Computed values

NbAuIn [P63/mmc], on the lattice of NbAuAl by DFT-r2SCAN -> bulk modulus B 257 GPa
triclinic LiCdInTe2Se [P1, No. 1], P1 order with 56% unlike pairs by PET-OMAD-S (machine-learned potential) -> bulk modulus B 30 GPa
monoclinic cesium calcium tin oxide Cs2CaSnO4 [P2/m, No. 10] by SevenNet-l3i5 (machine-learned potential) -> bulk modulus B 71 GPa
cubic Sc-Ni-Li-Al compound ScNiLiAl [F-43m, No. 216] by MACE-MPA-0 (machine-learned potential) -> bulk modulus B 81 GPa
orthorhombic Ga2GeTe [Aem2, No. 39] by MACE-MPA-0 (machine-learned potential) -> bulk modulus B 40 GPa
trigonal Fe-Co-Ni compound Fe8CoNi [P3m1, No. 156] by PET-OMat-S (machine-learned potential) -> bulk modulus B 131 GPa
rhombohedral Zn2SbNi3O8 [R-3m, No. 166] by DFT-PBEsol (remark: not the ground state) -> bulk modulus B 175 GPa
Ca2Ni3CuSnSi [P3m1] by DFT-PBEsol -> bulk modulus B 71 GPa